compound  symmetry  system  theory  remark  substitution energy [eV]
cubic Laves phase TiCo2  -  rhodium dopant on a titanium site, 1 out of 8  PBEsol  -  0.45
Sc2Te3  P-1  Y substituting for Sc (site 2 of 5), 1 in 16  r2SCAN  -  -0.50
LuTaO4  C2/m  N substituting for O (next to 1 Lu and 2 Ta), 1 in 24  PBEsol  -  5.52
Ni2SiO4 spinel  -  carbon dopant on a silicon site, 1 out of 4  HSE06  doubtful: it includes the strain energy of another functional's geometry  7.04
cation-ordered rock-salt Li3NbO4  -  strontium dopant on a niobium site, 1 out of 4  HSE06  -  9.80
Pd12AuIn3  No. 123  germanium dopant on an indium site (site 2 of 2), 1 out of 6  PET-MAD-S 1.6 (machine-learned potential)  -  0.47
In2GaPAs2  No. 6  germanium dopant on an arsenic site (site 4 of 4), 1 out of 8  LDA  doubtful: it includes the strain energy of another functional's geometry  1.09
SrPd2GeP  No. 107  cadmium dopant on a palladium site, 1 out of 10  PBEsol  -  1.08
Sc5GeS5  No. 12  selenium dopant on a sulfur site (site 2 of 3), 1 out of 20  HSE06  -  0.46
B11 TiAg  -  copper dopant on a silver site, 1 out of 16  r2SCAN  -  0.22
MgHgZn2S4  No. 121  phosphorus dopant on a sulfur site, 1 out of 16  MACE-MPA-0 (machine-learned potential)  -  1.61
rock-salt UAs  -  silicon dopant on an arsenic site, 1 out of 16  PET-OMat-S (machine-learned potential)  -  1.46
In2NP  No. 156  zirconium dopant on an indium site (site 2 of 6), 1 out of 18  r2SCAN  doubtful  -1.78
Ti5Ga2Sn  No. 69  germanium dopant on a tin site, 1 out of 4  PET-OMat-S (machine-learned potential)  -  -0.69
WAlC2  No. 156  nitrogen dopant on a carbon site (next to 1 Al and 3 W), 1 out of 18  PBEsol  -  -1.62
Ca2GaAl2  No. 12  zinc dopant on a gallium site, 1 out of 6  r2SCAN  -  0.53